Simulation summary

We ran PBEsol on AlGa8Ni6 (R-3) and found that its volume is 13.5 Å^3/atom.

We ran PBEsol on Zr-site Ti (Ti_Zr) in cesium zirconate (Cs2ZrO3) (Cmcm) (sublattice concentration 1/6) and found that its substitution energy is 0.41 eV.

We ran PBEsol on a (10-10) slab of Au4CsRb3 (R-3m) (8.3 Å thick) and found that its electron affinity is 2.48 eV.

We ran HSE06 on a (11-20) slab of HgMnSe2 (R-3m) (5.0 Å thick) and found that its magnetic moment per atom is 0.75 μ_B/atom.

We ran PBEsol on Cd-site W (W_Cd) in cadmium indate (CdIn2O4) (I41/amd) (sublattice concentration 1/4) (remark: doubtful) and found that its substitution energy is 2.40 eV.

We ran PBEsol on Hf2IrPd (C2/m) and found that its DOS near EF (about ±0.2 eV) is 0.662 states/eV per atom.

We ran r2SCAN on the (11-20) surface of SrCaZn2Si2 (P-3m1) (8.4 Å film) and found that its mean nearest-neighbour (NN) spacing is 2.607 angstrom, its separation of the film's two opposite outermost atomic planes is 6.516 angstrom and its minimum atomic pair distance r_min is 2.325 angstrom.

When a (111) slab of CNi6Zn2 (Fm-3m) (16.6 Å thick) is calculated with HSE06, the calculated E_gap is 0.00 eV.

We ran SG4 on a neutral vacancy on the Mo sublattice (V_Mo) (site 4 of 4) in Mo7Ti (P4/mmm) (Ti-rich limit, 32-atom supercell) (remark: doubtful: it includes the strain energy of another functional's geometry) and found that its formation energy is 3.76 eV.

We ran HSE06+D3 on a free-standing 2D crystal of α-zirconium diiodide (P21/m) (2-layer stack) and found that its valence band maximum below the vacuum level is 4.39 eV.

When a (11-20) film of KYbS2 (about 8 Å thick, with Rb for the outermost K) is calculated with PBEsol (remark: 4f levels left out), the electron affinity is 2.08 eV.

We ran PBEsol on Br6CdCsSc (P312) (remark: doubtful) and found that its conduction-band effective mass is 1.06 m₀.